First-principles data

| formula | space group | system | method | remark | formation energy with Fermi level in mid gap [eV] |
|---|---|---|---|---|---|
| sillenite-type Bi12GeO20 | - | aluminum-for-germanium substitution, at the chemical potential limit most favorable to the defect | r²SCAN with HSE06 band edges | - | 0.25 |
| rhombohedral W2Ba3O9 | R-3c | tantalum-for-tungsten substitution, at the chemical potential limit most favorable to the defect | r²SCAN with HSE06 band edges | - | 0.40 |
| Sr3WO6 | R-3 | interstitial Sr, in the growth that favours it most | r²SCAN with HSE06 band edges | further charges may be stable | 0.65 |
| monoclinic K6Si2O7 | P21/c | arsenic-for-silicon substitution, at the chemical potential limit most favorable to the defect | r²SCAN with HSE06 band edges | - | 0.86 |
| rhombohedral GaInZnO4 | R3m | niobium-for-gallium substitution, at the chemical potential limit most favorable to the defect | r²SCAN with HSE06 band edges | further charges may be stable | -1.24 |
| monoclinic Sc2BaSi3O10 | P21/m | lanthanum-for-barium substitution, at the chemical potential limit most favorable to the defect | r²SCAN with HSE06 band edges | - | -0.21 |
| benitoite-type MgKP3O9 | - | barium-for-potassium substitution, at the chemical potential limit most favorable to the defect | r²SCAN with HSE06 band edges | - | 0.48 |
| monoclinic TaMgLaSrO6 | Pc | thulium-for-lanthanum substitution, at the chemical potential limit most favorable to the defect | r²SCAN with HSE06 band edges | further charges may be stable | 0.64 |
| tetragonal NbYO4 | I41/a | titanium-for-niobium substitution, at the chemical potential limit most favorable to the defect | r²SCAN with HSE06 band edges | further charges may be stable | -0.03 |
| monoclinic Ti5BaO11 | P21/c | aluminum-for-titanium substitution, at (0.49, 0.17, 0.07), Wyckoff 4e, for the growth condition that minimizes the defect's E_f | r²SCAN with HSE06 band edges | further charges may be stable | 0.55 |
| orthorhombic InLaSrO4 | Pca21 | magnesium-for-indium substitution, at the chemical potential limit most favorable to the defect | r²SCAN with HSE06 band edges | further charges may be stable | -0.02 |
| tetragonal ZnYAsO | P4/nmm | nitrogen-for-oxygen substitution, at the chemical potential limit most favorable to the defect | r²SCAN with HSE06 band edges | - | 0.41 |